Calculated properties

[r²SCAN] Ba3Au4Ga2 [C2/m]: unscreened plasma energy of free electrons = 3.50 eV, least unscreened plasma energy over polarisations = 3.01 eV, lowest plasmon = 7.31 eV, plasmonic quality −ε1/ε2 at 633 nm = 0.78, sunlight absorbed by an opaque piece = 40 %, daylight through a 10 nm film = 45 %
[r²SCAN] BaPd3Si [#74] (remark: metallic, and in good metals electrons carry most of the heat): bulk over shear modulus = 3.49, longitudinal sound speed = 4.12 km/s, transverse sound speed = 1.88 km/s, mean sound speed = 2.11 km/s, Debye temperature = 228 K, minimum lattice thermal conductivity = 0.58 W/(m K)
[r²SCAN] Ta4GaSi [#124]: mean Bader basin volume (Ta) = 16.5 Å³, mean Bader basin volume (Ga) = 16.3 Å³, mean Bader basin volume (Si) = 16.0 Å³
[r2SCAN+U] Cs2CoO3 [#64]: bulk over shear modulus = 2.14, longitudinal sound speed = 3.28 km/s, transverse sound speed = 1.76 km/s, mean sound speed = 1.96 km/s, Debye temperature = 209 K, minimum lattice thermal conductivity = 0.49 W/(m K)
[r2SCAN+U] Rb2Ni2PoO6 [#12]: electron effective mass = 0.76 electron masses
[r²SCAN] Sr3AgSn3 [#12], 119Sn Mössbauer resonance: mean isomer shift against CaSnO3 or SnO2 = 1.96 mm/s
[r2SCAN+U] NH4Cu(HSeO3)2Cl [#62]: field gradient Vzz (N) = 0.43 ×10²¹ V/m², field gradient's asymmetry (N) = 0.95, quadrupole coupling size (N) = 0.210 MHz, highest NQR line (N) = 0.208 MHz, field gradient Vzz (Cu) = -13.5 ×10²¹ V/m², field gradient's asymmetry (Cu) = 0.02
[r2SCAN+rVV10] C15H24N2O4 [#1]: mean Bader charge (C) = 0.26 e, mean Bader charge (H) = 0.15 e, mean Bader charge (O) = -1.28 e, mean Bader charge (N) = -1.18 e